Calculations on CsAgUSe3 in Cmcm with r2SCAN+rVV10 shifted to the HSE06 gap yield a n (E ∥ a, λ = 589 nm) of 2.78, a refractive index n along [010] at λ = 589 nm of 2.33 and a refractive index for 589 nm light polarised parallel to the c-axis of 2.72.
Calculations on WCrSi₄ in No. 12 with r2SCAN meta-GGA yield a Si–Si nearest-neighbor distance of 2.50 Å, a distance between the nearest chromium and silicon atoms of 2.51 Å and a distance between the nearest tungsten and silicon atoms of 2.58 Å.